DFT results

an isolated Ru adatom on W(110) whose top layer contains Pt at a fraction of 1/4 was studied in transition-state theory on RPBE with r²SCAN+rVV10's prefactor (remark: not checked against measurements; the added element's arrangement is assumed), where its rate constant k_hop(25 °C) per path, easiest direction equals 1.1e-09 s⁻¹, its rate constant k_hop(100 °C) per path, easiest direction equals 2.1e-05 s⁻¹, its rate constant k_hop(250 °C) per path, easiest direction equals 1.5 s⁻¹ and its rate constant k_hop(400 °C) per path, easiest direction equals 730 s⁻¹.
a single Ru adatom on monolayer 1T-HfS2 was studied in transition-state theory on r²SCAN+rVV10 (remark: this method missed its lab check on barriers; a lower route may have been missed), where its rate constant k_hop(25 °C) per path, easiest direction equals 2.7e-10 s⁻¹, its rate constant k_hop(100 °C) per path, easiest direction equals 7.8e-06 s⁻¹, its rate constant k_hop(250 °C) per path, easiest direction equals 0.95 s⁻¹ and its rate constant k_hop(400 °C) per path, easiest direction equals 630 s⁻¹.
a single Co adatom on one pseudomorphic layer of Pd grown on Ru(0001) was studied in transition-state theory on PBEsol with r²SCAN+rVV10's prefactor (remark: not checked against measurements; the added element's arrangement is assumed), where its rate constant k_hop(25 °C) per path, easiest direction equals 5.6e+10 s⁻¹.
one H adatom on unpassivated Si(100) with buckled Si–Si dimers in a p(2×2) arrangement was studied in transition-state theory on r²SCAN+rVV10 (remark: this method missed its lab check on barriers; the search for paths was incomplete), where its rate constant k_hop(25 °C) per path, easiest direction equals 4e-16 s⁻¹, its rate constant k_hop(100 °C) per path, easiest direction equals 2.2e-10 s⁻¹, its rate constant k_hop(250 °C) per path, easiest direction equals 0.00080 s⁻¹ and its rate constant k_hop(400 °C) per path, easiest direction equals 3.6 s⁻¹.
a single Cu adatom on bare TiN(111), ending in Ti was studied in transition-state theory on rev-vdW-DF2 (remark: the same calculation in r2SCAN+rVV10 missed its lab check on barriers; the program warned about an electronic state), where its rate constant k_hop(25 °C) per path, easiest direction equals 1.7e+10 s⁻¹ and its rate constant k_hop(100 °C) per path, easiest direction equals 4.3e+10 s⁻¹.
a single Mo adatom on Mo(110) was studied in transition-state theory on PBEsol with r²SCAN+rVV10's prefactor (remark: the same calculation in r2SCAN+rVV10 missed its lab check on barriers), where its rate constant k_hop(25 °C) per path, easiest direction equals 170 s⁻¹, its rate constant k_hop(100 °C) per path, easiest direction equals 18000 s⁻¹, its rate constant k_hop(250 °C) per path, easiest direction equals 3.6e+06 s⁻¹ and its rate constant k_hop(400 °C) per path, easiest direction equals 6.7e+07 s⁻¹.
Within transition-state theory on PBEsol with r²SCAN+rVV10's prefactor, a single Cu adatom on Ir(111) with a quarter monolayer of S (remark: not checked against measurements; the added element's arrangement is assumed) is found to have a rate constant k_hop(25 °C) per path, easiest direction of 2.1e+07 s⁻¹, a rate constant k_hop(100 °C) per path, easiest direction of 2e+08 s⁻¹, a rate constant k_hop(250 °C) per path, easiest direction of 2.6e+09 s⁻¹ and a rate constant k_hop(400 °C) per path, easiest direction of 1.1e+10 s⁻¹.
Within transition-state theory on RPBE, a single Mo adatom on one layer of pseudomorphic Ir on Cu(111) (remark: not checked against measurements; the added element's arrangement is assumed; the prefactor is assumed, and may be tenfold off) is found to have a rate constant k_hop(25 °C) per path, easiest direction of 14000 s⁻¹, a rate constant k_hop(100 °C) per path, easiest direction of 950000 s⁻¹, a rate constant k_hop(250 °C) per path, easiest direction of 1.3e+08 s⁻¹ and a rate constant k_hop(400 °C) per path, easiest direction of 2.1e+09 s⁻¹.
Within transition-state theory on RPBE with PBEsol's prefactor, one Mo atom adsorbed on the Rh(111) slab with an applied equibiaxial tensile strain of 3% (remark: not checked against measurements) is found to have a rate constant k_hop(25 °C) per path, easiest direction of 85000 s⁻¹, a rate constant k_hop(100 °C) per path, easiest direction of 2.9e+06 s⁻¹, a rate constant k_hop(250 °C) per path, easiest direction of 1.6e+08 s⁻¹ and a rate constant k_hop(400 °C) per path, easiest direction of 1.5e+09 s⁻¹.
Within transition-state theory on PBEsol with r²SCAN+rVV10's prefactor, a single iridium atom on the (100) face of tantalum (remark: the same calculation in r2SCAN+rVV10 missed its lab check on barriers) is found to have a rate constant k_hop(25 °C) per path, easiest direction of 1e-27 s⁻¹, a rate constant k_hop(100 °C) per path, easiest direction of 8.3e-20 s⁻¹, a rate constant k_hop(250 °C) per path, easiest direction of 8.8e-11 s⁻¹ and a rate constant k_hop(400 °C) per path, easiest direction of 8.9e-06 s⁻¹.
an isolated Ta adatom on graphene was studied in transition-state theory on PBEsol with r²SCAN+rVV10's prefactor (remark: the same calculation in r2SCAN+rVV10 missed its lab check on barriers), where its rate constant k_hop(25 °C) per path, easiest direction equals 0.56 s⁻¹, its rate constant k_hop(100 °C) per path, easiest direction equals 210 s⁻¹, its rate constant k_hop(250 °C) per path, easiest direction equals 170000 s⁻¹ and its rate constant k_hop(400 °C) per path, easiest direction equals 7.2e+06 s⁻¹.
a single platinum atom on the (111) face of palladium was studied in transition-state theory on PBEsol (remark: the same calculation in r2SCAN+rVV10 missed its lab check on barriers), where its rate constant k_hop(25 °C) per path, easiest direction equals 2e+09 s⁻¹, its rate constant k_hop(100 °C) per path, easiest direction equals 8e+09 s⁻¹, its rate constant k_hop(250 °C) per path, easiest direction equals 3.8e+10 s⁻¹ and its rate constant k_hop(400 °C) per path, easiest direction equals 9e+10 s⁻¹.
a single chlorine atom on the (111) face of platinum was studied in transition-state theory on r²SCAN+rVV10 (remark: this method missed its lab check on barriers; the program warned about an electronic state), where its rate constant k_hop(25 °C) per path, easiest direction equals 6.6e+07 s⁻¹, its rate constant k_hop(100 °C) per path, easiest direction equals 7.3e+08 s⁻¹, its rate constant k_hop(250 °C) per path, easiest direction equals 1.1e+10 s⁻¹ and its rate constant k_hop(400 °C) per path, easiest direction equals 5.1e+10 s⁻¹.
Within transition-state theory on rev-vdW-DF2 with r²SCAN+rVV10's prefactor, a single Mo adatom on bare CoSi2(111), ending in a Si-Co-Si trilayer (remark: the same calculation in r2SCAN+rVV10 missed its lab check on barriers) is found to have a rate constant k_hop(25 °C) per path, easiest direction of 2.6e-29 s⁻¹, a rate constant k_hop(100 °C) per path, easiest direction of 6.2e-21 s⁻¹, a rate constant k_hop(250 °C) per path, easiest direction of 2.2e-11 s⁻¹ and a rate constant k_hop(400 °C) per path, easiest direction of 4.4e-06 s⁻¹.
Within transition-state theory on RPBE, an isolated Cu adatom on Co(0001) whose top layer contains In at a fraction of 1/4 (remark: not checked against measurements; the added element's arrangement is assumed) is found to have a rate constant k_hop(25 °C) per path, easiest direction of 19000 s⁻¹, a rate constant k_hop(100 °C) per path, easiest direction of 800000 s⁻¹, a rate constant k_hop(250 °C) per path, easiest direction of 5.7e+07 s⁻¹ and a rate constant k_hop(400 °C) per path, easiest direction of 6e+08 s⁻¹.
a single Ir adatom on uncoated TaC(100) was studied in transition-state theory on r²SCAN+rVV10 (remark: this method missed its lab check on barriers), where its rate constant k_hop(25 °C) per path, easiest direction equals 100 s⁻¹, its rate constant k_hop(100 °C) per path, easiest direction equals 8700 s⁻¹, its rate constant k_hop(250 °C) per path, easiest direction equals 1.3e+06 s⁻¹ and its rate constant k_hop(400 °C) per path, easiest direction equals 2.2e+07 s⁻¹.